{"compound": "reaction Mo((CH3)3CN)2Cl2* → Mo((CH3)3CN)2Cl* + Cl* on Mo(110) precovered with 2.3 (CH3)3CN per nm²", "system": "periodic surface cell of 1.75 square nanometres", "method": "optB88-vdW//rev-vdW-DF2", "remark": "the same calculation in rev-vdW-DF2 missed its lab check on clean surfaces' barriers; the saddle has no imaginary mode on a rigid slab; the clean surface's value is doubtful", "transition-state destabilization relative to the clean surface, both energies referenced to the gas (positive = less stable) [eV]": 1.86}
{"compound": "reaction of adsorbed RuCl2(CO)3 with adsorbed Si to give adsorbed RuCl(CO)3 and adsorbed SiCl on Ru(0001) pre-covered with 12.6 Si atoms per nm²", "system": "periodic surface cell of 1.59 square nanometres", "method": "rev-vdW-DF2", "remark": "this method missed its lab check on clean surfaces' barriers; the layer has a lower arrangement that the search missed; the barrier may be far too high, as the path may not begin at the reactant's lowest pose; the search may have missed a lower arrangement of the layer; the clean surface's cell may differ in width; the clean surface's value is doubtful", "transition-state destabilization relative to the clean surface, both energies referenced to the gas (positive = less stable) [eV]": 2.43}
{"compound": "surface reaction IrCl(CO)3_ads → Ir(CO)3_ads + Cl_ads on Ir(111) with 15.5 × 10¹⁴ cm⁻² of preadsorbed Zn", "system": "periodic surface cell of 1.03 square nanometres", "method": "r2SCAN+rVV10//rev-vdW-DF2", "remark": "the same calculation in rev-vdW-DF2 missed its lab check on clean surfaces' barriers; DFT didn't follow the whole path; it binds differently on the clean surface", "transition-state destabilization relative to the clean surface, both energies referenced to the gas (positive = less stable) [eV]": 2.13}
{"compound": "Rh(acac)3* → Rh(acac)2* + acac* on B-precovered Rh(211) (11.2 B/nm²)", "system": "1.78 nm² cell, acac: acetylacetonate", "method": "RPBE//rev-vdW-DF2", "remark": "DFT didn't follow the whole path; the clean surface's value is doubtful", "transition-state destabilization relative to the clean surface, both energies referenced to the gas (positive = less stable) [eV]": 0.52}